crystal  symmetry  case  theory  remark  work function [eV]
NbZr2Se6  -  As replacing Se (next to 1 Nb and 2 Zr) in a sheet, 1 in 18  DFT-r2SCAN  -  5.23
Sc2S3  -  Bi replacing S (3-fold site) in a sheet, 1 in 21  DFT-PBEsol  doubtful  5.41
Ir3W  Pmmn  (100) slab, 8.7 Å film  DFT-r2SCAN  -  5.35
Cr3N2  -  thin film exposing the (0001) face, about 7 Å thick, with O for the outermost N  BLYP  -  4.84
SrRuP  P4/nmm  (100) surface, 4.0 Å film  r²SCAN+SOC  -  3.69
AlAgZr  P-6m2  (11-20) slab, 9.0 Å film  DFT-PBEsol  -  4.34
Zr3NbS8  R-3m  sheet, 1 layer  HSE12s  -  5.46
Cr2W  -  thin film exposing the (001) face, about 13 Å thick  DFT-r2SCAN  doubtful  3.82
SrLaCu2As2  P-3m1  (11-20) surface, 4.2 Å film  SG4  -  2.86
KRhF6  R-3m  (11-20) surface, 7.5 Å film  TASK  -  7.91
Ni2Co5  C2/m  (001) slab, 5.4 Å film  vdW-DF2  -  4.74
Pd2Pt8Rh  C2/m  (001) slab, 11.9 Å film  DFT-r2SCAN  -  5.11
GaY6As2  -  thin film exposing the (10-10) face, about 14 Å thick (on the ordered crystal's own axes), with La for the outermost Y  HSE12s  -  2.75
GaZnIr2  P4/mmm  (110) slab, 8.5 Å film  HISS  -  4.99
MoNb2Hf  P4/mmm  (110) slab, 6.8 Å film  DFT-PBEsol  -  4.56
NbTiHf2N4  I-4m2  (100) slab, 11.0 Å film  DFT-PBEsol  -  2.67
IrIn2BiO8  Cmmm  (010) surface, 6.9 Å film  optB88-vdW  not the ground state  6.48
AlZnPd2Sr  I-4m2  (100) slab, 4.2 Å film  rev-vdW-DF2  -  3.59
Zn4Cu2La  I4/mmm  (101) slab, 4.0 Å film  HSEsol  -  4.29
Mo3Ta2  P4/mmm  (110) slab, 6.7 Å film  DFT-HSE06  -  4.75
In2Ca4O  I4_1/amd  (001) slab, 6.8 Å film  vdW-DF-cx  -  2.57
RuIr4  I4/m  (100) surface, 9.0 Å film  MGGAC  -  5.09
Ti3HfP2  I4mm  (100) slab, 7.2 Å film  DFT-HSE06  -  3.75
SnNiMn  P6_3/mmc  (11-20) slab, 6.5 Å film  DFT-PBEsol  -  4.62